crystal  space group  case  theory  remark  result
sudburyite (PdSb)  P6₃/mmc, No. 194  r2SCAN-optimized geometry  LAK + Boltzmann transport with a constant relaxation time  the same calculation in r2SCAN missed its lab check on Hall coefficients for a constant mean free path  weak-field ordinary Hall coefficient at 295 K with the magnetic field along the a axis 0.423 ×10⁻¹⁰ m³/C; low-field ordinary Hall coefficient R_H at 295 K for B ∥ c -1.14 ×10⁻¹⁰ m³/C; ordinary Hall effect (OHE) coefficient averaged over orientations at 295 K (weak field, negative for electrons) -0.100 ×10⁻¹⁰ m³/C
Nb₅Pd₄As₄  I4/m, No. 87  r2SCAN-optimized geometry  HSE06 + Boltzmann transport with a constant relaxation time  the same calculation in r2SCAN missed its lab check on Hall coefficients for a constant mean free path  weak-field ordinary Hall coefficient at 295 K with the magnetic field along the a axis 1.15 ×10⁻¹⁰ m³/C; low-field ordinary Hall coefficient R_H at 295 K for B ∥ c 15.8 ×10⁻¹⁰ m³/C; ordinary Hall effect (OHE) coefficient averaged over orientations at 295 K (weak field, negative for electrons) 6.03 ×10⁻¹⁰ m³/C
C14 Laves phase CsNa2  P63/mmc  r2SCAN structure  HSE06 + Boltzmann transport with a constant relaxation time  the same calculation in r2SCAN missed its lab check on Hall coefficients for a constant mean free path  weak-field ordinary Hall coefficient at 295 K with the magnetic field along the a axis -9.11 ×10⁻¹⁰ m³/C; low-field ordinary Hall coefficient R_H at 295 K for B ∥ c 0.966 ×10⁻¹⁰ m³/C; ordinary Hall effect (OHE) coefficient averaged over orientations at 295 K (weak field, negative for electrons) -5.75 ×10⁻¹⁰ m³/C
SrAuIn  Pnma, No. 62  r²SCAN geometry, b < a < c setting  r2SCAN + Boltzmann transport with a constant relaxation time  this method missed its lab check on Hall coefficients for a constant mean free path; the mean Hall coefficient's sign depends on the scattering that is assumed  weak-field ordinary Hall coefficient at 295 K with the magnetic field along the a axis 8.08 ×10⁻¹⁰ m³/C; ordinary low-field Hall coefficient R_H for B ∥ b at 295 K (negative for electrons) -2.64 ×10⁻¹⁰ m³/C; low-field ordinary Hall coefficient R_H at 295 K for B ∥ c 4.08 ×10⁻¹⁰ m³/C; ordinary Hall effect (OHE) coefficient averaged over orientations at 295 K (weak field, negative for electrons) 3.17 ×10⁻¹⁰ m³/C
bcc Li  -  r2SCAN-optimized geometry  PBEsol + Boltzmann transport with a constant relaxation time  the same calculation in r2SCAN missed its lab check on Hall coefficients for a constant mean free path  ordinary Hall coefficient for ω_cτ ≪ 1 at 295 K (R_H < 0 for electrons) -1.26 ×10⁻¹⁰ m³/C
Li₂Ga  Cmcm, No. 63  at the r2SCAN equilibrium geometry, lattice constants ordered c < a < b  LAK + Boltzmann transport with a constant relaxation time  the same calculation in r2SCAN missed its lab check on Hall coefficients for a constant mean free path; a component's sign depends on the scattering that is assumed  weak-field ordinary Hall coefficient at 295 K with the magnetic field along the a axis 1.47 ×10⁻¹⁰ m³/C; ordinary low-field Hall coefficient R_H for B ∥ b at 295 K (negative for electrons) 0.340 ×10⁻¹⁰ m³/C; low-field ordinary Hall coefficient R_H at 295 K for B ∥ c 0.393 ×10⁻¹⁰ m³/C; ordinary Hall effect (OHE) coefficient averaged over orientations at 295 K (weak field, negative for electrons) 0.736 ×10⁻¹⁰ m³/C
Ta5As4  I4/m  r2SCAN structure  r2SCAN+SOC + Boltzmann transport with a constant relaxation time  the same calculation in r2SCAN missed its lab check on Hall coefficients for a constant mean free path; so anisotropic that a polycrystal's value can lie far from the mean  weak-field ordinary Hall coefficient at 295 K with the magnetic field along the a axis 3.41 ×10⁻¹⁰ m³/C; low-field ordinary Hall coefficient R_H at 295 K for B ∥ c -26.6 ×10⁻¹⁰ m³/C; ordinary Hall effect (OHE) coefficient averaged over orientations at 295 K (weak field, negative for electrons) -6.58 ×10⁻¹⁰ m³/C
C14 Laves phase Na₂Ba  -  r2SCAN-optimized geometry  HSE06 + Boltzmann transport with a constant relaxation time  the same calculation in r2SCAN missed its lab check on Hall coefficients for a constant mean free path; a lower, magnetic state may exist  weak-field ordinary Hall coefficient at 295 K with the magnetic field along the a axis -4.55 ×10⁻¹⁰ m³/C; low-field ordinary Hall coefficient R_H at 295 K for B ∥ c -4.29 ×10⁻¹⁰ m³/C; ordinary Hall effect (OHE) coefficient averaged over orientations at 295 K (weak field, negative for electrons) -4.47 ×10⁻¹⁰ m³/C
HfV2H4  I41/a  r2SCAN structure  HSE06 + Boltzmann transport with a constant relaxation time  the same calculation in r2SCAN missed its lab check on Hall coefficients for a constant mean free path  weak-field ordinary Hall coefficient at 295 K with the magnetic field along the a axis -0.870 ×10⁻¹⁰ m³/C; low-field ordinary Hall coefficient R_H at 295 K for B ∥ c -1.83 ×10⁻¹⁰ m³/C; ordinary Hall effect (OHE) coefficient averaged over orientations at 295 K (weak field, negative for electrons) -1.19 ×10⁻¹⁰ m³/C
LiTi₃S₆  P-3m1, No. 164  r2SCAN-optimized geometry  LAK + Boltzmann transport with a constant mean free path  the same calculation in r2SCAN missed its lab check; without dispersion, so weakly bound layers or chains may lie too far apart; so anisotropic that a polycrystal's value can lie far from the mean; numerically unsure, as it hardly conducts in one direction  weak-field ordinary Hall coefficient at 295 K with the magnetic field along the a axis -7.91 ×10⁻¹⁰ m³/C; low-field ordinary Hall coefficient R_H at 295 K for B ∥ c -8.82 ×10⁻¹⁰ m³/C; ordinary Hall effect (OHE) coefficient averaged over orientations at 295 K (weak field, negative for electrons) -8.21 ×10⁻¹⁰ m³/C
CoPdP  P4/nmm, No. 129  r2SCAN-optimized geometry  r2SCAN+SOC + Boltzmann transport with a constant relaxation time  the same calculation in r2SCAN missed its lab check on Hall coefficients for a constant mean free path; the mean Hall coefficient's sign depends on the scattering that is assumed  weak-field ordinary Hall coefficient at 295 K with the magnetic field along the a axis 10.7 ×10⁻¹⁰ m³/C; low-field ordinary Hall coefficient R_H at 295 K for B ∥ c -1.93 ×10⁻¹⁰ m³/C; ordinary Hall effect (OHE) coefficient averaged over orientations at 295 K (weak field, negative for electrons) 6.47 ×10⁻¹⁰ m³/C
WCoP  Pnma, No. 62  r²SCAN geometry, b < a < c setting  HSE06 + Boltzmann transport with a constant mean free path  the same calculation in r2SCAN missed its lab check; the mean Hall coefficient's sign depends on the scattering that is assumed; so anisotropic that a polycrystal's value can lie far from the mean  weak-field ordinary Hall coefficient at 295 K with the magnetic field along the a axis 2.00 ×10⁻¹⁰ m³/C; ordinary low-field Hall coefficient R_H for B ∥ b at 295 K (negative for electrons) -11.9 ×10⁻¹⁰ m³/C; low-field ordinary Hall coefficient R_H at 295 K for B ∥ c -2.23 ×10⁻¹⁰ m³/C; ordinary Hall effect (OHE) coefficient averaged over orientations at 295 K (weak field, negative for electrons) -4.03 ×10⁻¹⁰ m³/C
La₂Ni₅C₃  P4/mbm, No. 127  r2SCAN-optimized geometry  LAK + Boltzmann transport with a constant mean free path  the same calculation in r2SCAN missed its lab check  weak-field ordinary Hall coefficient at 295 K with the magnetic field along the a axis 31.4 ×10⁻¹⁰ m³/C; low-field ordinary Hall coefficient R_H at 295 K for B ∥ c 53.6 ×10⁻¹⁰ m³/C; ordinary Hall effect (OHE) coefficient averaged over orientations at 295 K (weak field, negative for electrons) 38.8 ×10⁻¹⁰ m³/C
Ni₅Ga₃  Cmmm, No. 65  at the r2SCAN equilibrium geometry, lattice constants ordered c < a < b  r2SCAN+SOC + Boltzmann transport with a constant relaxation time  the same calculation in r2SCAN missed its lab check on Hall coefficients for a constant mean free path; a component's sign depends on the scattering that is assumed  weak-field ordinary Hall coefficient at 295 K with the magnetic field along the a axis -0.322 ×10⁻¹⁰ m³/C; ordinary low-field Hall coefficient R_H for B ∥ b at 295 K (negative for electrons) -2.17 ×10⁻¹⁰ m³/C; low-field ordinary Hall coefficient R_H at 295 K for B ∥ c 1.13 ×10⁻¹⁰ m³/C; ordinary Hall effect (OHE) coefficient averaged over orientations at 295 K (weak field, negative for electrons) -0.454 ×10⁻¹⁰ m³/C
ScNiGe  Pnma, No. 62  r²SCAN geometry, b < a < c setting  r2SCAN+SOC + Boltzmann transport with a constant mean free path  the same calculation in r2SCAN missed its lab check; so anisotropic that a polycrystal's value can lie far from the mean  weak-field ordinary Hall coefficient at 295 K with the magnetic field along the a axis 3.69 ×10⁻¹⁰ m³/C; ordinary low-field Hall coefficient R_H for B ∥ b at 295 K (negative for electrons) 2.94 ×10⁻¹⁰ m³/C; low-field ordinary Hall coefficient R_H at 295 K for B ∥ c 2.03 ×10⁻¹⁰ m³/C; ordinary Hall effect (OHE) coefficient averaged over orientations at 295 K (weak field, negative for electrons) 2.88 ×10⁻¹⁰ m³/C
Mg₂Ir₅B₂As  P4/mbm, No. 127  r2SCAN-optimized geometry  r2SCAN+SOC + Boltzmann transport with a constant relaxation time  the same calculation in r2SCAN missed its lab check on Hall coefficients for a constant mean free path; may not be converged; so anisotropic that a polycrystal's value can lie far from the mean  weak-field ordinary Hall coefficient at 295 K with the magnetic field along the a axis 0.504 ×10⁻¹⁰ m³/C; low-field ordinary Hall coefficient R_H at 295 K for B ∥ c -8.96 ×10⁻¹⁰ m³/C; ordinary Hall effect (OHE) coefficient averaged over orientations at 295 K (weak field, negative for electrons) -2.65 ×10⁻¹⁰ m³/C